* La2MgNiO6 (R-3), antisite Mg on the Ni sublattice (MgNi): r2SCAN with HSE06 band edges (remark: further charges may be stable) number of unpaired electrons (q = 0) 0.00, number of unpaired electrons (q = -1) 1, number of unpaired electrons (q = -2) 0.00
* YSeF (P21/m), N on Se's site, site 2e at 0.59 0.25 0.77: r2SCAN with HSE06 band edges number of unpaired electrons (q = +1) 0.00, number of unpaired electrons (q = 0) 1, number of unpaired electrons (q = -1) 0.00
* V2WO8 (Cm), F incorporated on the O sublattice (F_O), site 2a at 0.0 0 0.62: r2SCAN with HSE06 band edges (remark: further charges may be stable) number of unpaired electrons (q = +1) 0.00, number of unpaired electrons (q = 0) 1
* wurtz-kesterite CZSiS, missing S atom (VS), site 2a at 0.62 0.14 0.99: r2SCAN with HSE06 band edges number of unpaired electrons (q = +2) 0.00, number of unpaired electrons (q = 0) 0.00, number of unpaired electrons (q = -1) 1, number of unpaired electrons (q = -2) 0.00
* potassium tellurate(IV) (P-3), H in an interstitial position (H_i): r2SCAN with HSE06 band edges number of unpaired electrons (q = +1) 0.00, number of unpaired electrons (q = 0) 1, number of unpaired electrons (q = -1) 0.00
* K2Zn(H2P2O7)2·2H2O (P-1), Mn incorporated on the Zn sublattice (MnZn): r2SCAN with HSE06 band edges number of unpaired electrons (q = +2) 3, number of unpaired electrons (q = +1) 4, number of unpaired electrons (q = 0) 5
* Sr2RhSbO6 (P2_1/c), N incorporated on the O sublattice (NO), site 4e at 0.32 0.01 0.26: r2SCAN with HSE06 band edges (remark: further charges may be stable) number of unpaired electrons (q = 0) 1, number of unpaired electrons (q = -1) 0.00
* Ca4P6O19 (P-1), C incorporated on the O sublattice (CO), site 2i at 0.39 0.73 0.72: r2SCAN with HSE06 band edges number of unpaired electrons (q = +2) 0.00, number of unpaired electrons (q = +1) 1, number of unpaired electrons (q = 0) 2, number of unpaired electrons (q = -1) 1, number of unpaired electrons (q = -2) 0.00
* CaZn2As2 (P-3m1), missing As atom (VAs): r2SCAN with HSE06 band edges number of unpaired electrons (q = +1) 0.00, number of unpaired electrons (q = 0) 1, number of unpaired electrons (q = -1) 0.00
* tungstia (P2_1/c), Ru in an interstitial position (Ru_i): r2SCAN with HSE06 band edges (remark: further charges may be stable) number of unpaired electrons (q = +4) 2, number of unpaired electrons (q = +3) 1, number of unpaired electrons (q = +2) 0.00
* SrB2S4 (P2_1/c), Be incorporated on the B sublattice (BeB), site 4e at 0.47 0.58 0.57: r2SCAN with HSE06 band edges (remark: further charges may be stable) number of unpaired electrons (q = 0) 1, number of unpaired electrons (q = -1) 0.00
* stibiocolumbite (NbSbO4), Ti incorporated on the Nb sublattice (TiNb): r2SCAN with HSE06 band edges number of unpaired electrons (q = +1) 0.00, number of unpaired electrons (q = 0) 1, number of unpaired electrons (q = -1) 0.00